First-principles data

Zr3W3N4 in C2, neutral Va_{N} (site 1 of 2), relative to the pure elements, supercell of 30 atoms by PET-OMAD-S (machine-learned potential) → formation energy 2.51 eV
AuSn2Sb in R3m, neutral Va_{Sn} (site 1 of 2), relative to the pure elements, supercell of 28 atoms by r2SCAN (remark: doubtful) → formation energy 0.37 eV
NaY2AgSe4 in P2/m, neutral Va_{Ag}, relative to the pure elements, supercell of 32 atoms by PET-OMat-S (machine-learned potential) → formation energy 0.18 eV
Ba4SnP in P4/mmm, neutral P_{Sn}, relative to the pure elements, supercell of 24 atoms by PET-OMat-S (machine-learned potential) → formation energy -0.59 eV
Mg2Pd5Au5 in C2/m, neutral Au vacancy (next to 2 Au, 4 Mg and 6 Pd), 36-atom cell, from the pure elements by r2SCAN → formation energy 1.45 eV
Al7As6Sb in R3m, neutral As_{i}, relative to the pure elements, supercell of 42 atoms by AM05 (remark: doubtful: it includes the strain energy of another functional's geometry) → formation energy 2.86 eV
Pt5S5Se3Te2 in P3m1, neutral H interstitial, 45-atom cell, from the pure elements by MACE-MPA-0 (machine-learned potential) (remark: doubtful: it includes the strain energy of another functional's geometry) → formation energy 0.63 eV
Fe7NiB4 in Amm2, neutral Va_{Fe} (site 2 of 5), relative to the pure elements, supercell of 36 atoms by SevenNet-0 (machine-learned potential) → formation energy 2.10 eV
Na3GaI4 in I4/mmm, neutral Va_{Na} (site 1 of 2), relative to the pure elements, supercell of 32 atoms by r2SCAN → formation energy 2.84 eV
KAgCdS2 in P2/c, neutral Ag_{Cd}, relative to the pure elements, supercell of 30 atoms by PET-OMat-S (machine-learned potential) → formation energy 1.39 eV
LaRhPdGa2 in P4/nmm, neutral Va_{Rh}, relative to the pure elements, supercell of 30 atoms by r2SCAN → formation energy 1.79 eV
RhPt4Al5 in P4/m, neutral Va_{Al} (8-fold site), relative to the pure elements, supercell of 30 atoms by r2SCAN+SOC (remark: doubtful: it includes the strain energy of another functional's geometry) → formation energy 1.36 eV
La4PtPd3 in Pmm2, neutral Va_{La} (next to 3 Pd and 4 Pt), relative to the pure elements, supercell of 32 atoms by r2SCAN+D3(BJ)-ATM+SOC (remark: doubtful: it includes the strain energy of another functional's geometry) → formation energy 3.22 eV
SrMgPt2Sn in I-4m2, neutral Va_{Pt}, relative to the pure elements, supercell of 25 atoms by optPBE-vdW (remark: doubtful: it includes the strain energy of another functional's geometry) → formation energy 2.03 eV
HfIrIn in P-62m, neutral Ir_{In}, relative to the pure elements, supercell of 27 atoms by PBEsol → formation energy 0.71 eV
Ir6CoNi in C2/m, neutral Va_{Ir} (next to 2 Co, 8 Ir and 2 Ni), relative to the pure elements, supercell of 32 atoms by r2SCAN (remark: doubtful: it includes the strain energy of another functional's geometry) → formation energy 2.20 eV
Sc8CN3S3 in R-3m, neutral N_{i}, relative to the pure elements, supercell of 30 atoms by r2SCAN+D3(BJ) (remark: doubtful: it includes the strain energy of another functional's geometry) → formation energy -3.35 eV
ScIn2AlO6 in R3, neutral Al_{In} (site 2 of 2), relative to the pure elements, supercell of 40 atoms by rev-vdW-DF2 (remark: doubtful: it includes the strain energy of another functional's geometry) → formation energy -3.43 eV
ordered Sn0.375Si0.625 in Pmm2, neutral Si_{Sn} (site 1 of 3), supercell size: 32 atoms, chemical potential limit: Si-rich by PBEsol → formation energy 0.22 eV
TiNb3C2N2 in I4/mmm, neutral C_{N}, relative to the pure elements, supercell of 32 atoms by OFR2 (remark: doubtful: it includes the strain energy of another functional's geometry) → formation energy 1.15 eV
TaW6Al in P4/mmm, neutral Va_{W} (site 1 of 3), relative to the pure elements, supercell of 32 atoms by PET-OMat-S (machine-learned potential) → formation energy 2.36 eV
ordered In0.5Ga0.25Al0.25As in I-42m, neutral Ga_{Al}, relative to the pure elements, supercell of 40 atoms by r2SCAN → formation energy 0.39 eV
TiMoN in P4/nmm, neutral N vacancy, 24-atom cell, from the pure elements by vdW-DF-C09 (remark: doubtful: it includes the strain energy of another functional's geometry) → formation energy 3.82 eV
TiW2 in Fd-3m, neutral Va_{W}, supercell size: 24 atoms, chemical potential limit: Ti-rich by LAK (remark: doubtful: it includes the strain energy of another functional's geometry) → formation energy 3.25 eV